According to r2SCAN+U, Cd2Mn3O8 in C2/m, #12 has a calculated slope of the minimum direct gap vs. ln(V/V0) of -3.30 eV, a d ln μ/d ln V of the magnetic moment μ of 0.46 and a bulk modulus B of 156 GPa.
According to r2SCAN, AlBa4NbO8 in Cmmm, #65 has a calculated slope of the minimum direct gap vs. ln(V/V0) of 0.07 eV and a bulk modulus B of 110 GPa.
At the r2SCAN level, CuLa2S5Sb in Ima2, #46 shows a calculated slope of the minimum direct gap vs. ln(V/V0) of 0.27 eV and a bulk modulus B of 64.7 GPa.
At the r2SCAN+rVV10 level, ordered AgSn0.5Si0.5Te2 in Fmm2, #42 shows a calculated slope of the minimum direct gap vs. ln(V/V0) of -1.06 eV and a bulk modulus B of 34.5 GPa.
At the r2SCAN level, LiO6ScSi2 pyroxene in C2/c, #15 shows a calculated slope of the minimum direct gap vs. ln(V/V0) of -2.67 eV and a bulk modulus B of 109 GPa. Measurements on it find a bulk modulus of 111 GPa (clinopyroxene HT-C2/c).
According to r2SCAN+rVV10, SnSeS in P63mc has a calculated slope of the minimum direct gap vs. ln(V/V0) of 1.89 eV and a bulk modulus B of 25.3 GPa.
At the r2SCAN+rVV10 level, (NH4)2SrFe(CN)6·2H2O in C2/c, #15 shows a calculated slope of the minimum direct gap vs. ln(V/V0) of -0.31 eV and a bulk modulus B of 37.1 GPa.
At the r2SCAN level, orthorhombic Bi2MoO6 shows a calculated slope of the minimum direct gap vs. ln(V/V0) of 2.72 eV and a bulk modulus B of 45.8 GPa.
According to r2SCAN, GdB3O6 in C2/c has a calculated slope of the minimum direct gap vs. ln(V/V0) of -7.71 eV, a d ln μ/d ln V of the magnetic moment μ of 0.01 and a bulk modulus B of 124 GPa.
According to r2SCAN, praseodymium calcium oxyborate in Cm, #8 (remark: 4f levels left out) has a calculated slope of the minimum direct gap vs. ln(V/V0) of -5.66 eV and a bulk modulus B of 104 GPa.
According to r2SCAN+rVV10, Ag2MnP2S6 in C2/c, #15 has a calculated slope of the minimum direct gap vs. ln(V/V0) of 1.45 eV, a d ln μ/d ln V of the magnetic moment μ of 0.05 and a bulk modulus B of 35.5 GPa.
According to r2SCAN+rVV10, Ca3MgTe4 in P4/mmm, #123 has a calculated slope of the minimum direct gap vs. ln(V/V0) of 2.90 eV and a bulk modulus B of 43.3 GPa.
At the r2SCAN+rVV10 level, Y(NH3)(BH4)3 in Cmc21 shows a calculated slope of the minimum direct gap vs. ln(V/V0) of 1.04 eV and a bulk modulus B of 13.3 GPa.
According to r2SCAN, Ba2N4NaRe in P21/m, #11 has a calculated slope of the minimum direct gap vs. ln(V/V0) of 1.03 eV and a bulk modulus B of 52.8 GPa.
At the r2SCAN+rVV10 level, C3H9ClN2O2 in P21, #4 shows a calculated slope of the minimum direct gap vs. ln(V/V0) of 0.28 eV and a bulk modulus B of 18.3 GPa.
According to r2SCAN+rVV10, Ba2Bi2Mg in Cmc21, #36 has a calculated slope of the minimum direct gap vs. ln(V/V0) of -2.38 eV and a bulk modulus B of 28.7 GPa.